At the HISS level, O vacancy with added N near the amorphous Al₂O₃/amorphous InGaZnO₄ interface (within non-crystalline Al₂O₃, 2.0 Å from interface no. 1) (remark: one site in one model; a lower structure may be missing; includes a wider rearrangement of the stack; not checked against measurements) shows a passivation reaction energy (negative if exothermic) exchanging atoms with N2 molecules (Fermi level at mid-gap of amorphous InGaZnO4) of 1.86 eV and a passivation reaction energy (negative if exothermic) from NH3, releasing 3/2 H2 (Fermi level at mid-gap of amorphous InGaZnO4) of 3.08 eV.
At the r2SCAN level, the nitrogen-decorated oxygen vacancy close to the a-Al₂O₃/bixbyite-In₂O₃(001) interface (within non-crystalline Al₂O₃, 1.2 Å from interface no. 1) (remark: one site in one model; a lower structure may be missing; not checked against measurements) shows a passivation reaction energy (negative if exothermic) exchanging atoms with N2 molecules (Fermi level at mid-gap of bixbyite In2O3) of 3.11 eV and a passivation reaction energy (negative if exothermic) from NH3, releasing 3/2 H2 (Fermi level at mid-gap of bixbyite In2O3) of 4.10 eV.
According to r2SCAN, an O vacancy with added N near the interface of amorphous Al2O3 on amorphous InGa3Zn2O8 (0.3 Å into the amorphous InGa3Zn2O8 from interface 1) (remark: one site in one model; includes a wider rearrangement of the stack; a lower structure may be missing; a nearby site is lower; a lower state of another sort isn't counted; not checked against measurements) has a passivation reaction energy (negative if exothermic) exchanging atoms with N2 molecules (Fermi level at mid-gap of amorphous InGa3Zn2O8) of 2.12 eV and a passivation reaction energy (negative if exothermic) from NH3, releasing 3/2 H2 (Fermi level at mid-gap of amorphous InGa3Zn2O8) of 3.11 eV.